Simulation summary

When a single antimony impurity atom in Fe$_2$Si (P$\bar{3}$m1, no. 164) is calculated with DFT (r2SCAN) (remark: it replaces Si), the enthalpy of solution at saturation is 2.34 eV and the relaxation volume ΔV$_{rel}$ is 9.9 Å³ per solute atom.
When a single silicon impurity atom in CaRu$_2$Ge$_2$ (I4/mmm, no. 139) is calculated with DFT (r2SCAN) (remark: it replaces Ge), the enthalpy of solution at saturation is -0.02 eV and the relaxation volume ΔV$_{rel}$ is -2.5 Å³ per solute atom.
We ran DFT (r2SCAN) on a single cobalt impurity atom in MoRu$_3$ (P$\bar{6}$m2, no. 187) (remark: it replaces Mo) and found that its enthalpy of solution at saturation is -0.22 eV, its relaxation volume ΔV$_{rel}$ is -4.9 Å³ per solute atom and its impurity moment μ$_{imp}$ is 1.2 μ_B.
When a dilute Fe solute in ScAu (Pm-3m) is calculated with DFT (r2SCAN) (remark: it replaces Au), the enthalpy of solution at saturation is 0.57 eV, the relaxation volume ΔV$_{rel}$ is -5.0 Å³ per solute atom and the impurity moment μ$_{imp}$ is 2.3 μ_B.
We ran r2SCAN+rVV10 on a single aluminum impurity atom in Tb$_4$Sb$_3$ (I$\bar{4}$3d, no. 220) (remark: it replaces Sb) and found that its enthalpy of solution at saturation is 0.26 eV and its relaxation volume ΔV$_{rel}$ is -1.7 Å³ per solute atom.
When a single indium impurity atom in LiYbSb (Pnma, no. 62) is calculated with DFT (r2SCAN) (remark: it replaces Sb), the enthalpy of solution at saturation is -0.01 eV and the relaxation volume ΔV$_{rel}$ is 3.9 Å³ per solute atom.
When a dilute Mn solute in ErCu4Al8 (I4/mmm, #139) is calculated with DFT (r2SCAN) (remark: it replaces Cu; 4f moments left out), the enthalpy of solution at saturation is 0.06 eV, the relaxation volume ΔV$_{rel}$ is 0.9 Å³ per solute atom and the impurity moment μ$_{imp}$ is 2.3 μ_B.
When a single niobium impurity atom in ordered TiGe$_{1.5}$Si$_{0.5}$ (C222$_1$, no. 20) is calculated with DFT (r2SCAN) (remark: it replaces Ti), the enthalpy of solution at saturation is -0.07 eV and the relaxation volume ΔV$_{rel}$ is 1.2 Å³ per solute atom.
We ran DFT (r2SCAN) on a single chromium impurity atom in LiMg$_2$Ga (Fm$\bar{3}$m, no. 225) (remark: it replaces Mg) and found that its enthalpy of solution at saturation is 0.33 eV, its relaxation volume ΔV$_{rel}$ is -8.3 Å³ per solute atom and its impurity moment μ$_{imp}$ is 3.8 μ_B.
When a single aluminum impurity atom in L12 NiPt$_3$ (Pm$\bar{3}$m, no. 221) is calculated with DFT (r2SCAN) (remark: it replaces Ni), the enthalpy of solution at saturation is 0.15 eV and the relaxation volume ΔV$_{rel}$ is 1.5 Å³ per solute atom.
We ran DFT (r2SCAN) on a single ruthenium impurity atom in Heusler Rh$_2$CuSn (Fm$\bar{3}$m, no. 225) (remark: it replaces Rh) and found that its enthalpy of solution at saturation is 0.57 eV and its relaxation volume ΔV$_{rel}$ is 0.1 Å³ per solute atom.
When a single copper impurity atom in AlB2-type TiB$_2$ is calculated with DFT (r2SCAN) (remark: it replaces Ti), the enthalpy of solution at saturation is 1.92 eV and the relaxation volume ΔV$_{rel}$ is 0.4 Å³ per solute atom.